formula & system & functional & remark & bond length C-H [Å] & bond length C-C [Å] & height above the adsorbate-free surface's top heavy atom [Å] \\
\hline
Ru(0001) with a quarter monolayer of atomic oxygen adsorbed at hcp hollows in a (2×2) arrangement & C atom (in C8H10O2Ru; bonded to 3 H and C; one of 2 alike) of the adsorbed product of the step Ru(dmbd)(CO)3 → Ru(dmbd)(CO)2* + CO* (dmbd = 2,3-dimethylbutadiene), adsorbed at a surface density of 0.99 × 10¹⁴ per cm² & r2SCAN+rVV10 & the product may have lower forms & 1.09 & 1.50 & 3.0 \\